Computed values

| Formula | Symmetry | Functional | K$_0$ [GPa] |
|---|---|---|---|
| Cd4IrAuIn2 | P-6m2 | PET-MAD-S 1.6 (machine-learned potential) | 90 |